With r2SCAN+rVV10, we obtain for CoPS (P21/c) an electron effective mass of 1.47 m_e.
With LDA+U, we obtain for a sheet of Sn2NiF6 (P-3) (1 layer) an electron effective mass of 2.00 m_e.
With DFT-PBEsol, we obtain for Al₂InAs₃ (Pmn2₁, no. 31) an electron effective mass of 0.07 m_e.
With rev-vdW-DF2, we obtain for SnHfS₄ (P2₁/m, no. 11) an electron effective mass of 0.79 m_e.
With r2SCAN+D3(BJ), we obtain for Mg₂SrI₆ (C2/m, no. 12) an electron effective mass of 0.47 m_e.
With r2SCAN+D3(BJ), we obtain for ZnPbTe₂ (R3m, no. 160) an electron effective mass of 0.34 m_e.
With DFT-PBEsol, we obtain for SnCd3Se4 (I-42m) an electron effective mass of 0.30 m_e.
With DFT-HSE06, we obtain for BeMgSe₂ (Cm, no. 8) (remark: doubtful) an electron effective mass of 0.42 m_e.